Simulation summary

HgAg₂GeS₄ in I4̄2m, Ag vacancy defect, growth conditions giving the lowest defect formation energy by r²SCAN with HSE06 band edges (remark: further charges may be stable) → charge-state +1 formation energy (EF at the VB maximum) 0.79 eV, charge-state -1 formation energy (EF at the VB maximum) 1.00 eV
AgZn3InS5 in P1, Ag on Zn's site, site 1a at 0.5 0.34 0.01 by HSE06 hybrid DFT (remark: further charges may be stable) → transition level ε(0/-) measured from the VBM 0.39 eV, transition level ε(0/-) measured down from the CBM 2.01 eV
Ca2FeMoO6 in P21/c, (001) surface, ending in Ca2O2 over 2 O, from the bulk band edges by HSE06 hybrid DFT → IP 3.2 eV
SrTeO3 in P21/c, (10-1) surface, ending in O over O and O, from the bulk band edges by HSE06 hybrid DFT → IP 7.0 eV
rhombohedral MoS₂, substitutional P on the S site, 3a site (0, 0, 0.42), most favorable growth conditions for the defect by r²SCAN+rVV10 with HSE06 band edges → charge-state 0 formation energy (EF at the VB maximum) 1.27 eV, charge-state -1 formation energy (EF at the VB maximum) 1.35 eV
FeMn₂Ge(100) surface in F4̄3m, MnGe-terminated, with MnFe beneath and, on the other side, MnFe-terminated, with MnGe beneath by r2SCAN meta-GGA → averaged surface energy E_surf 1.61 J m⁻², mean tensile surface stress τ (in-plane average) 2.6 N/m
InScO₃(0001) surface in R3̄, In-terminated, with 3 O beneath by r2SCAN meta-GGA → surface energy 1.4 J m⁻²
AlB2-type YbB₂(0001) surface, terminated by half a plane of Yb, with 2 B beneath by r2SCAN meta-GGA → surface energy 2.5 J m⁻²